Calculated properties

[HISS] Si dangling bond with mixed back-bonding (two O, one Si) near SiO2-covered Si(110), distance from interface 1 into the amorphous SiO2: 1.4 Å (remark: one site in one model; the same calculation in HSE06 missed its lab check): thermodynamic transition level ε(+1/0) relative to the Si valence band maximum = 0.77 eV